Calculated properties

non-crystalline Al₂O₃ carrying 7.2 OH per nm² of surface, Br atom (bonded to Ti; accepting an H bond from O; one of 2 alike) of intact adsorbed TiBr4, θ = 0.90 nm⁻² | r2SCAN ΔSCF on r2SCAN+rVV10 geometries (remark: its lab check passed, but had no case like this; one small patch, and a learned potential made the glass; the surface is metastable, as it has a lower form; partly dissociated, with a bond stretched by over 18%; a bond of the surface opens) | Br 3d5/2 binding energy (referenced to the vacuum level of the adsorbate-free surface, calibrated to one measured line): 73.57 eV
Ru(0001), with a quarter layer of O in hcp hollows (2×2), Br atom (bonded to 3 Ru of the surface; one of 2 alike) of reacted SiBr4 (split into Br2Si (on O and Ru) and 2 × Br (on Ru)), coverage 0.99 per nm² | PBEsol ΔSCF on r2SCAN+rVV10 geometries (remark: its lab check passed, but had no case like this; other products may be lower) | Br 3d5/2 binding energy (referenced to the Fermi level, calibrated to one measured line): 69.07 eV
HfO₂(-111) (monoclinic, hydroxylated, 2.3 terminal OH nm⁻² + 2.3 bridging OH nm⁻²), Br atom (in Br3Hf; bonded to Hf, and to Hf of the surface; Br-Hf 2.66 Å, Br-surface Hf 2.87 Å) of the adsorbed product of the step O-H* + HfBr4 → O-HfBr3* + HBr, θ = 0.76 nm⁻² | HSE06 ΔSCF on r2SCAN+rVV10 geometries (remark: its lab check passed, but had no case like this; the product may have lower forms) | Br 3d5/2 binding energy (referenced to the vacuum level of the adsorbate-free surface, calibrated to one measured line): 74.13 eV
clean (111) surface of copper, Br atom (bonded to Hf, and to 2 Cu of the surface; one of 2 alike) of intact adsorbed HfBr4, θ = 1.14 nm⁻² | r2SCAN ΔSCF on r2SCAN+rVV10 geometries (remark: its lab check passed, but had no case like this) | Br 3d5/2 binding energy (referenced to the Fermi level, calibrated to one measured line): 69.03 eV
pristine RuAl (110) facet, Br atom (bonded to 2 Ru of the surface) of adsorbed atomic Br, θ = 1.00 nm⁻² | RPBE ΔSCF on r2SCAN+rVV10 geometries (remark: its lab check passed, but had no case like this) | Br 3d5/2 binding energy (referenced to the Fermi level, calibrated to one measured line): 68.97 eV
α-cristobalite SiO2(101) with 4.9 single silanols per nm², Br atom (bonded to Zr; one of 4 alike) of intact adsorbed ZrBr4, coverage 0.61 per nm² | HSE06 ΔSCF on r2SCAN+rVV10 geometries (remark: its lab check passed, but had no case like this) | Br 3d5/2 binding energy (referenced to the vacuum level of the adsorbate-free surface, calibrated to one measured line): 74.64 eV
clean (111) surface of iridium, Br atom (in Br2Si; bonded to Si) of reacted SiBr4 (split into Br2Si (on Ir) and 2 × Br (on Ir)), θ = 0.98 nm⁻² | PBEsol ΔSCF on r2SCAN+rVV10 geometries (remark: its lab check passed, but had no case like this; other products may be lower) | Br 3d5/2 binding energy (referenced to the Fermi level, calibrated to one measured line): 69.12 eV
bare NiSi (010) substrate (Pnma axes, b < a, c), Br atom (bonded to Si of the surface) of adsorbed atomic Br, θ = 0.89 nm⁻² | r2SCAN ΔSCF on r2SCAN+rVV10 geometries (remark: its lab check passed, but had no case like this; the thin slab distorts; the surface is metastable, as it has a lower form) | Br 3d5/2 binding energy (referenced to the Fermi level, calibrated to one measured line): 68.84 eV
bare Si(100) in the p(2×2) buckled-dimer reconstruction, Br atom (bonded to Si of the surface) of reacted TiBr4 (split into Br3Ti (on Si) and Br (on Si)), θ = 0.85 nm⁻² | r2SCAN ΔSCF on r2SCAN+rVV10 geometries (remark: its lab check passed, but had no case like this; other products may be lower) | Br 3d5/2 binding energy (referenced to the vacuum level of the adsorbate-free surface, calibrated to one measured line): 73.97 eV